Calculated properties

According to r2SCAN+rVV10, the Sc-Ni compound ScNi in Pm-3m (under an applied pressure of 12 GPa) has a DOS near E_F (about ±0.2 eV) of 0.571 states/eV per atom and an average Fermi velocity of 6.811 10⁵ m/s.

According to LDA, CdGeN2 in R-3m has an elastic-constant Debye temperature T_D of 496.5 K.